crystal, case, theory, remark, result
fluorine-terminated silicon (110) with one Si-F bond per top-layer atom, "etch step (*Si)(*SiF)SiF2 + F2(g) → (*Si)SiF3 + *SiF2 (F2 breaking the Si-Si chain bond; once the site has reacted with 1 F2), periodic slab with a lateral area of 1.25 nm²", HSE06-D3(BJ)//r2SCAN+rVV10 with a ωB97M-V cluster correction, "r2SCAN+rVV10 missed its lab check on barriers; a lower path may exist; for an etchant aimed at that atom, though a free one may go elsewhere", Ea (from the adsorbed state) 0.23 eV; E(TS) − E(separated reactants) 0.12 eV; overall activation energy (maximum energy increase from any state to any subsequent state) 0.23 eV
otherwise H-passivated Ge(001)-2×1 surface, "reaction CH3* + H* → CH4(g) (recombinative desorption) at facing atoms of two dimer rows (Ge-CH3 and Ge-H), 2.56 nm² slab cell", HSE06-D3(BJ)//r2SCAN+rVV10 with a ωB97M-V cluster correction, r2SCAN+rVV10 missed its lab check on barriers, E_act 2.95 eV
α-quartz SiO2(10-10) with 7.6 vicinal silanols per nm², "etch step (*O)3SiF + HF(g) + HF(g) → (*O)2SiF2 + *OH + HF(g) (HF breaking the Si-O back bond, with a second HF as the proton's relay), 1.31 nm² cell", RPBE//r2SCAN+rVV10, r2SCAN+rVV10 missed its lab check on barriers; a lower path may exist; the reference surface relaxed to a lower form, Ea (from the adsorbed state) 2.51 eV; E(TS) − E(separated reactants) 1.89 eV; reverse barrier from the adsorbed products 1.13 eV
"β-Ga2O3(010), hydroxylated, terminal OH 5.8 nm⁻², bridging OH 5.8 nm⁻²", "reaction O-H* + O-Ga(NMe2)2* → (O)2Ga(NMe2)* + HNMe2 (later ligand exchange; following O-H* + Ga(NMe2)3 → O-Ga(NMe2)2* + HNMe2; the grafted Ga is bonded to one O and one OH of the surface), 1.37 nm² slab cell", rev-vdW-DF2//r2SCAN+rVV10, r2SCAN+rVV10 missed its lab check on barriers; other bonds change too, "Ea from an intermediate 0.41 eV; reverse barrier height with respect to an intermediate 0.19 eV; ΔE‡_overall, largest rise from any state to a subsequent one, desorption step included 0.95 eV"
β-phase Si3N4 (0001) surface functionalized with NH2 at 6.0 groups/nm² and NH at 6.0 groups/nm², "etch step (*N)2(*NH)Si(OH) + H2O(g) + NH3(g) → (*N)(*NH)Si(OH)2 + *NH + NH3(g) (H2O breaking the Si-N back bond (to *N), with NH3 as the proton's relay), periodic slab with a lateral area of 1.50 nm²", HSE06-D3(BJ)//r2SCAN+rVV10, r2SCAN+rVV10 missed its lab check on barriers, "Ea (from the adsorbed state) 2.39 eV; E(TS) − E(separated reactants) 1.47 eV; reverse barrier from the adsorbed products 0.78 eV; ΔE_overall (maximum of later-state minus earlier-state energy, incl. desorption) 2.39 eV"
GaF3(01-12) (5-fold-coordinated site), "ligand transfer F* + SiHCl(CH3)2 → H* + SiFCl(CH3)2, which hands H to a top Ga atom (originally bonded to 5 F), lateral cell area of 2.01 nm²", HSE06-D3(BJ)//r2SCAN+rVV10, r2SCAN+rVV10 missed its lab check on barriers; a lower path may exist, Ea from the adsorbed state 1.02 eV; energy of the transition state relative to the isolated reactants -0.07 eV; reverse barrier from the adsorbed products 0.68 eV
(100) LiF, "ligand transfer F* + SiFCl3 → Cl* + SiF2Cl2, which hands Cl to a top Li atom (originally bonded to 5 F), lateral cell area of 1.18 nm²", rev-vdW-DF2//r2SCAN+rVV10, r2SCAN+rVV10 missed its lab check on barriers; a lower path may exist; the saddle may be that of another motion, "Ea from the adsorbed state 0.85 eV; energy of the transition state relative to the isolated reactants 0.55 eV; reverse barrier from the adsorbed products 0.89 eV; max_(i<j) (Ej − Ei) along the reaction path, including desorption 0.85 eV"
hydrogen-covered GaN(0001), "reaction SiH2Cl2(g) + H* → SiH2Cl* + HCl(g) (exchange with a surface group; the molecule's Cl atom bonds to the surface group's H atom, and the rest of the molecule stays on the surface) at a surface Ga atom, 3/4 ML H, 1.05 nm² supercell", rev-vdW-DF2//r2SCAN+rVV10, not checked against measurements, "Ea from an intermediate 0.99 eV; apparent activation energy (TS relative to the separated reactants) 0.24 eV; reverse barrier height with respect to an intermediate 0.60 eV; ΔE‡_overall, largest rise from any state to a subsequent one, desorption step included 1.42 eV"